{"compound": "methylated a-SiO2 slab modeling SiOCH, bearing 2.8 Si-CH3 groups and 1.4 OH groups per nm²", "system": "reaction C3H9Si* + H2O → C3H10OSi + H* at a full inhibitor layer of (dimethylamino)trimethylsilane (bound by SiMe3(NMe2) + H* → SiC3H9* + C2H7N; 0.7 per nm²), 1.45 nm² slab cell, gas phase at 10 Pa", "method": "transition-state theory on ωB97M-V//r2SCAN+rVV10", "remark": "r2SCAN+rVV10 missed its lab check on layers' densities and losses; one patch of a glass that a learned potential made; the slab may have a lower form", "Arrhenius activation energy of the reaction from the adsorbed state at 250 °C [eV]": 1.43, "log10 k_fwd (k_fwd in s⁻¹, adsorbed reactant) at 250 °C": -4.0, "log10 kr (reverse reaction, kr in s⁻¹) at 250 °C": -3.2, "Arrhenius activation energy for product desorption into the gas phase at 250 °C [eV]": 0.81, "common logarithm of k_des in s⁻¹ for the volatile product at 250 °C": 9.8, "log10 of the reactive sticking probability at 250 °C": -16.5}